Calculated properties

rev-vdW-DF2 run on clean NiAl(110) with adsorbed Br₂, coverage 1.08 per nm², reacted: split into 2 × Br (on Al and Ni), 1 Br-Br bond opened finished: shortest bond from adsorbate Br to surface Al = 2.53 Å
rev-vdW-DF2 run on adsorbed Al(C₂H₅)₃Br on Al-terminated Al₃Ti(110) finished: shortest Br–Al bond length between adsorbate and surface = 2.54 Å, d(Al–Br) in the adsorbate = 2.58 Å, longest Al-C bond length in the adsorbate = 2.03 Å, maximum C–C bond distance in the adsorbate = 1.54 Å
r2SCAN+rVV10 run on Br₂(ads) on bare α-phase Al₂O₃(0001), coverage 0.73 per nm², intact finished: shortest bond from adsorbate Br to surface Al = 2.51 Å, maximum change in Br–Br bond length upon adsorption = 0.076 Å